{"compound": "ferroelectric orthorhombic HfO2", "system": "nearest-neighbor V_O–V_O pair, charge -1, spin 1/2, on the O site with 4 Hf at a mean 2.18 Å and the O site with 4 Hf at a mean 2.18 Å, about C1 symmetry, nucleus: Hf with 6 O at 2.03 to 2.20 Å, 3.32 Å from the atom with the most spin", "method": "r²SCAN on HSE06 geometries", "remark": "hardly checked against measurements for such a metal; this charge is never the stable one; the electron may be partly the host's own; the orbital term is left out, and may be large; the isotropic part lacks core polarization", "isotropic ¹⁷⁷Hf hyperfine coupling a [MHz]": 17.8, "axial ¹⁷⁷Hf hyperfine coupling b (A∥ = a + 2b) [MHz]": 1.98}